Task: estimate the r²SCAN result for the (100) surface of Bi$_{5}$AgS$_{8}$ (space group F-43m).
Answer: surface energy 0.26 J/m²

Q: What does HSE give for Ba$_{4}$OCl$_{6}$ (space group P6$_{3}$mc)?
A: The net magnetic moment is 0.00 μB per atom.

Q: What does r²SCAN give for orthorhombic ordered Rb₀.₇₅Li₀.₂₅Pb (space group Cmcm, orthorhombic)?
A: The density is 5.72 g/cm³, the energy above competing phases is -18 meV/atom and the cohesive energy is 2.26 eV/atom.

Task: estimate the r²SCAN result for MoYB$_{4}$ (space group Pbam).
Answer: shear modulus 200 GPa and Young's modulus 460 GPa

Task: estimate the HSE06 with spin-orbit coupling result for LuCuSb2 (space group P4/nmm).
Answer: narrowing of HSE06's band gap by spin-orbit coupling 0.00 eV and band gap by HSE06 without spin-orbit coupling 0.00 eV

Task: estimate the r²SCAN result for the (011) surface of Co$_{5}$CaP$_{3}$ (space group Cmcm).
Answer: work function 3.94 eV

Q: What does r²SCAN give for Ga$_{3}$ZnTi$_{5}$ (space group P6$_{3}$/mcm)?
A: The net magnetic moment is 0.00 μB per atom.

Q: What does r2SCAN+rVV10 give for GaCu$_{2}$BS$_{4}$ (space group I-4)?
A: The calculated least direct gap is 2.19 eV.